Simulation summary

DFT-HSE06 predicts that TlF (thallium monofluoride) (Pbcm) has a computed bandgap of 3.6 eV. DFT-HSE06 gives defect complex of a threefold-coordinated vacancy and an adjacent magnesium impurity in HfO2 at Δμ(O) = −3 eV a thermal depth of the first trapped electron of 1.30 eV, an effective correlation energy U of 0.684 eV and an E_binding of 1.83 eV. DFT-r2SCAN predicts that Cs3(HF2)2I (Amm2) has a formation energy of -2.3 eV per atom. RPBE with the computational hydrogen electrode gives the Pt(111) surface under +1% strain an oxygen reduction overvoltage of 0.562 V. a learned potential, in random cells that it relaxed and DFT didn't predicts that ZrGeSi2 (Cmcm) (pair: Ge Si) has an E_ord (MLIP energies, cells relaxed with the MLIP and not DFT) of 11 meV/atom. Our DFT code (PBEsol) gives SiC: 4H-SiC with 1 N added, and 1 C and 1 Si removed, in charge state −1, structure 3ad39d an energy relative to the starting structure of -1.77 eV. DFT-r2SCAN predicts that Ba2MgB6O12 (R-3) has a volumetric mass density of 3.84 g/cc, an energy above the lowest-energy combination of other phases of -4 meV/atom and a cohesive energy of the solid of 6.53 eV per atom. HSE06+D3 gives Bi2Hg5Si4F36 (P-3m1) a computed direct band gap of 3.73 eV, a volumetric mass density of 5.57 g/cc and an energy above the lowest-energy combination of other phases of 87 meV/atom. r²SCAN+rVV10 gives Ac4Rh3P (Pm-3m) a V/N of 28 A^3/atom. DFT-r2SCAN predicts that Y2Al5C5 (R3m) has a formation energy of -0.4 eV per atom. PET-MAD, by classical dynamics gives Ti3Nb2Ge3 (P63/mcm) (temperature: 1600) a linear thermal expansivity α averaged over 300–1600 K in MD with a foundation potential of 9.4 ppm/°C. DFT-PBE gives the Nb2CN (10-14) surface (R-3m) a vacuum work function of 3.4 eV. DFT-PBE predicts that PtIn3 (P42/mnm) has a computed bandgap of 0.0 eV. VASP (PBEsol, Makov-Payne) gives AlGaN:Si (Al content 30%, Si concentration 10^19.25 cm⁻³, T_growth = 1200 °C, Δμ(N) = −1 eV) (remark: the most electrons that any dose of the donor gives) a log10 of the doping limit in cm⁻³ of 20.46. the study of a defect (r²SCAN, against HSE06's band edges) predicts that the point defect Al_Ti in Ti2ON2 (Iba2) has a mid-gap defect formation energy in the most favourable chemical-potential limit of 1.47 eV. DFT-HSE06 predicts that ordered Ba0.5Ca0.5Se (R-3m) has a computed direct band gap of 3.31 eV. a learned potential, on slabs that it relaxed and DFT didn't predicts that monoclinic copper difluoride has a Wulff-averaged surface energy from slabs optimized by a machine learning interatomic potential without DFT relaxation of 0.52 J/m^2, an area fraction of the dominant facet family in the Wulff shape (MLIP-relaxed slabs, no DFT relaxation) of 41 %, a Wulff shape flatness (MLIP-relaxed slabs, no DFT relaxation) of 1.82, an elongation of the Wulff construction from slabs optimized with a machine learning interatomic potential but not with DFT of 1.05 and a Wulff shape sphericity (MLIP-relaxed slabs, no DFT relaxation) of 0.84. r²SCAN-D4 predicts that the SiF6-pillared Mg(pyrazine)2 framework at a strain of −1.5% has an E_bind(CO2) of 48.9 kJ/mol, an E_bind(C2H2) of 50.6 kJ/mol and a magnitude of the Xe adsorption energy of 30.4 kJ/mol. DFT-PBE gives the (201) surface of Rb3Cu8S6 (C2/m) a surface formation energy of 0.2 J/m^2. DFT-r2SCAN gives ScNi3 (R-3m) a volumetric mass density of 7.12 g/cc, an energy above the lowest-energy combination of other phases of -9 meV/atom, a cohesive energy of the solid of 4.90 eV per atom and a density of states at the Fermi level of 0.81 per eV per atom. VASP (PBEsol with hybrid band edges) predicts that a solid solution of 10 mol% CuBr in CuI, Li-doped at a level of 10^15 cm⁻³, after growth at 180 °C with anion share 0.72 has a log₁₀ of the valence-band hole concentration in cm⁻³ of 18.36 and an acceptor level measured from the valence-band edge of 0.159 eV. DFT-r2SCAN predicts that ThHfAs (I4/mmm) has a total magnetic moment per atom of 0.0 μ_B/atom. DFT-r2SCAN gives Ni3OsIr2Pt2 (P4/mmm) (remark: the magnetic order is undecided) a site magnetic moment (max.) of 0.98 Bohr magnetons, a magnetic polarization J of 0.37 T, a spin polarization ratio at the Fermi energy (absolute value) of 41 % and an energy change from FM to the most stable non-FM ordering of 4 meV per magnetic atom. Tsu-Esaki tunnelling with the PBEsol/HSE06 barrier and PBEsol band mass gives the MoC-gated HfO2/SiO2 (2.5 nm/0.7 nm) dielectric stack with 2 Al on cap-plane sites a log10 gate leakage of -1.58 A/cm². VASP (PBE) gives a doped Al3GaAs3P layer (d = 1.4 µm, N = 1·10¹⁵ cm⁻³) (remark: an upper limit) a log10 tunneling leakage at breakdown of -20 A/cm². DFT-r2SCAN gives W5B2 (Cmmm) (non-spin-polarized) a volumetric mass density of 17.44 g/cc and a density of states at the Fermi level of 0.441 per eV per atom. VASP (PBE) gives a layer of InAs on −1%-strained AlGa3Sb4, starting with the cation plane (remark: positive if it keeps its carrier in the second material) a valence-band discontinuity ΔEV of 0.451 eV and a ΔEc of -1.01 eV. DFT-r2SCAN predicts that the BaPt3 (10-17) surface (R-3m) has a vacuum work function of 2.5 eV. the study of doping limits (r²SCAN, against HSE06's band edges) predicts that Ca3GaN3 (P63/m) has a p-type dopability limit above the valence band edge of 0.83 eV and an n-type doping limit below the CBM of -1.18 eV. r²SCAN+rVV10 predicts that KBaP7 (P21/m) has a V/N of 28 A^3/atom. DFT-r2SCAN gives the Sm3Ni2RuAl3 (10-11) surface (P-62m) (non-spin-polarized) a surface formation energy of 1.4 J/m^2. r²SCAN+rVV10 gives HgCdGeS4 (I-4) a total magnetic moment per atom of 0.0 μ_B/atom.